Simulation summary

A tin substitutional on germanium in rutile germanium dioxide (space group #136) (1 in every 16 substituted) was studied in r2SCAN0, where its theoretical width of the largest electronic gap close to E_F equals 4.851 eV and its theoretical highest occupied to lowest unoccupied eigenvalue gap equals 4.851 eV. In the lab, undoped GeO2 (rutile, P42/mnm) shows a band gap of 4.68 eV.
Within SevenNet-l3i5 (machine-learned potential), rhombohedral LaRu2NiGa4 (space group #166) is found to have a lowest ω_opt(Γ) (< 0 if imaginary) of 73.00 1/cm.
tetragonal Cs2PbCl2Br2 (1 0 0) (space group #139) (8.4 Å thick layer) was studied in LDA, where its electron affinity equals 2.80 eV.
Within HSEsol, trigonal ordered Hg0.5Zn0.5Se0.25Te0.75 (11-20) (space group #156) (4.4 Å thick layer) is found to have a theoretical minimum direct energy gap of 2.671 eV.